Computed values

Ba2AgTl3 (Cm)
functional: r²SCAN
σ_abs/V for a small spherical nanoparticle in water at λ = 400–700 nm: 17 μm²/μm³
σ_abs/V for a small spherical nanoparticle in water at λ = 700–1350 nm: 4.6 μm²/μm³